Computed values

| Formula | Space group | System | Method | Remark | Result |
|---|---|---|---|---|---|
| BaSiP2O8 | C2/m | -1.6% isotropic strain within the (001) plane | DFT-PBEsol | - | volume 12 Å3/atom |
| La2FeRhGe4 | Amm2 | (010) in-plane biaxial strain of +1.5%, no out-of-plane cell relaxation | DFT (r2SCAN) | - | mean nearest-neighbor separation 2.649 angstrom; minimum first-shell distance around La 3.256 angstrom; longest La bond length in the first coordination shell 3.750 angstrom |
| Sb2InSn | P4/mmm | -1% isotropic strain within the (001) plane | HISS | - | volume 28 Å3/atom |
| Sn3S3Se2Te | P3m1 | +1.6% biaxial strain in the (0001) plane, other dimensions held | HSE06+D3(BJ) | - | calculated band-gap energy 0.0 eV |
| Ca2I3Br | P-3m1 | - | DFT (r2SCAN) | - | formation energy from the elements -1.8 eV atom⁻¹ |
| XeC2O4F2 | C2/m | -1.5% isotropic strain within the (100) plane | rVV10 | without LO-TO splitting | highest phonon wavenumber at q = 0 (without LO–TO splitting) 2279 cm-1 |
| TiCo7 | Fm-3m | -0.75% isotropic strain within the (001) plane | DFT-PBEsol | - | net spin moment 1.0 μ_B/atom |
| Hf6Co4Cu5Au | Amm2 | -2.4% strain along the [001] axis, no transverse cell relaxation | AM05 | - | electronic DOS in a window of about ±0.4 eV centered on the Fermi energy 0.720 states/eV per atom |